{"formula": "gaseous GeBrI", "case": "name: bromoiodogermylene", "xc": "CCSD(T)//ωB97X-D3(BJ)", "vertical ionization energy [eV]": 9.37}
{"formula": "polar orthorhombic (Pca21) ZrO2 with Ti on 6.25% of the cation sites", "case": "(001) film at -2% biaxial strain, one quasi-random Zr30Ti2O64 cell, uniform polarization reversal with the polar and spacer layers swapping roles", "xc": "r²SCAN", "remark": "the same calculation in r2SCAN+rVV10 missed its lab check; real films switch at far lower fields", "intrinsic coercive field from the path's steepest slope (forward) [MV/cm]": 11.1, "intrinsic coercive field from the path's steepest slope (backward) [MV/cm]": 11.2}
{"formula": "free pair of neutral yttrium and lanthanum atoms", "case": "lowest electronic state found, head-on collision, by centre-of-mass energy", "xc": "scalar-relativistic r²SCAN", "remark": "not checked against measurements; r2SCAN's free La atom has a configuration that isn't the lowest in CCSD(T)", "distance of closest approach (at 1 eV) [Å]": 2.114, "distance of closest approach (at 3 eV) [Å]": 2.009, "distance of closest approach (at 10 eV) [Å]": 1.797, "distance of closest approach (at 30 eV) [Å]": 1.550, "distance of closest approach (at 100 eV) [Å]": 1.249}
{"formula": "Al–F bond cleavage in Al(N(CH3)2)2F* to give Al(N(CH3)2)2* and F* on the Al-terminated (100) surface of RuAl", "xc": "rev-vdW-DF2", "remark": "this method missed its lab check", "activation barrier from the adsorbed reactant [eV]": 1.18, "energy of the transition state relative to the gas-phase reactant [eV]": -2.24}
{"formula": "(Zn, Si)-codoped w-AlN with Zn on 16.7% and Si on 16.7% of cation sites", "case": "(0001) film at +2% biaxial strain, one quasi-random Al32Zn8Si8N48 cell, single domain", "xc": "r²SCAN", "remark": "not checked against measurements", "elastic constant C11 [GPa]": 346, "elastic constant C12 [GPa]": 104, "elastic constant C13 [GPa]": 100, "elastic constant C33 [GPa]": 337, "elastic constant C44 [GPa]": 116}
{"formula": "monoclinic ZrO2", "sg": "P21/c", "case": "interstitial N, charge +3, C1 symmetry, local vibrational mode: the 3rd highest of 3", "xc": "r²SCAN", "share of the mode's kinetic energy (on an O 1.26 Å from the defect's N)": 0.45, "share of the mode's kinetic energy (on an O 1.28 Å from the defect's N)": 0.41, "share of the mode's kinetic energy (on the defect's N)": 0.12}
{"formula": "beta-Si3N4", "sg": "P63/m", "case": "Si-site Zn (ZnSi), charge 0, spin 1, about Cs symmetry, nucleus: Si with 4 N at 1.72 to 1.75 Å, 1.75 Å from the atom with the most spin, mean of 2 alike", "xc": "PBEsol on HSE06 geometries", "remark": "the isotropic part lacks core polarization", "isotropic ²⁹Si hyperfine coupling a [MHz]": 10.5, "axial ²⁹Si hyperfine coupling b (A∥ = a + 2b) [MHz]": 0.15}
{"formula": "Si32P4O74 model of phosphosilicate glass with one phosphorus atom per eight silicon atoms", "case": "reaction Si-O + HBr → Si-Br + H-O of one molecule with one Si-O bond, at one 1.61 Å bond picked as typical, with the attacked Si bonded to 4 O, and the leaving O to 2 Si at an angle of 158° to the bond, in the product", "xc": "r²SCAN+rVV10", "remark": "the glass is a bond-switching model", "distance from the attacked Si to the leaving O [Å]": 3.53, "distance from the attacked Si to the molecule's Br [Å]": 2.17, "distance from the molecule's Br to the transferred H [Å]": 3.28, "distance from the leaving O to the transferred H [Å]": 0.97}